First-principles data

Compound; Space group; Functional; Result
LaGaSe3; C2/m; HSE06 hybrid DFT; calculated electronic band gap 1.93 eV
LuAl; Pbcm; r2SCAN meta-GGA; "spectral reflectance R(λ) at 450 nm 52 %; spectral reflectance R(λ) at 550 nm 56 %; spectral reflectance R(λ) at 633 nm 59 %; spectral reflectance R(λ) at 650 nm 60 %"
CaLaY2; R-3m; r2SCAN meta-GGA; "unscreened plasma energy of the conduction electrons 2.68 eV; lowest principal unscreened plasma frequency 2.59 eV; energy of the lowest plasmon mode 10.06 eV; localised surface plasmon Q factor (−ε_1/ε_2) for 633 nm light 0.53; α_s (opaque sample) 35 %; VLT (10 nm film) 30 %"
Sr2AuZn4Sn3; P-4m2; r2SCAN meta-GGA; "electron occupation of the 5p subshell per tin atom 4.0; band center ε_5p − E_F of occupied Sn states -2.67 eV"
Na2Tl3OsO6; C2/m; r2SCAN meta-GGA; "plasma energy 1.37 eV; v_F,rms 2.40 ×10⁵ m/s; resistivity–mean free path product (ρλ) 68.1 ×10⁻¹⁶ Ω m²; minimum plasma frequency 0.88 eV; largest principal plasma frequency 1.97 eV; product of resistivity and electron mean free path along the most favourable axis 35.2 ×10⁻¹⁶ Ω m²"
HfZrPd2Cu2Al2; P-4m2; r2SCAN meta-GGA; "G 39.4 GPa; modulus of elasticity in tension 109 GPa; Poisson's ratio 0.38; D_calc 8.79 g/cc; bulk modulus under hydrostatic loading 155 GPa; Ranganathan–Ostoja-Starzewski anisotropy index 1.2"
vanadium oxyphosphate; P2_1/c; r²SCAN shifted to the HSE06 gap; "RI (long-wavelength limit) 2.05; optical dielectric constant 4.21; real refractive index (589 nm) 2.15; static electronic birefringence 0.073; birefringence at 589 nm 0.066; Abbe number V_d 14"
Sc4Co2NiIr; R-3m; r2SCAN meta-GGA; "magnetic polarization J 0.13 T; spin polarisation P(E_F) 49 %"
ScHf3Pd4; Pm; r2SCAN meta-GGA; "nearest-neighbour Hf–Pd distance 2.71 Å; nearest-neighbour Sc–Pd distance 2.73 Å"
BaCuAgAs2; I-4m2; r2SCAN meta-GGA; density of states at the Fermi energy 0.32 per eV per atom
Na3Cr2NpSe6; C2/m; r2SCAN meta-GGA; "m_h* at 7° from [101] 2.5 m_e; b-axis hole effective mass 3.3 m_e; m_h* at 3° from [10−1] 3.5 m_e"
Y2(CO3)2(C2O4)·2H2O; Cmcm; r²SCAN+rVV10 shifted to the HSE06 gap; "direct absorption onset at α = 1 μm⁻¹ 5.94 eV; calculated absorption onset relative to the band gap 0.53 eV; direct absorption onset at α = 10 μm⁻¹ 6.59 eV; direct absorption coefficient at 589 nm 0.00 per μm; η_max of an ideal 0.5 μm thick solar cell (direct transitions only) 0.0 %"